r²SCAN run on am-InGaZnO4, O atom (bonded to 1 In, 2 Ga and 1 Zn; 3.75 Å from the defect) at an O vacancy (charge +2; the missing O was bonded to 1 In, 1 Ga and 1 Zn; nearest metals In at 2.1 Å, Zn at 2.2 Å, Ga at 2.4 Å, Zn at 2.9 Å and Zn at 3.0 Å) (remark: such values missed their lab check; a learned potential made the glass) finished: nuclear quadrupole coupling constant C_Q of ¹⁷O = -4.35 MHz, η (EFG) = 0.31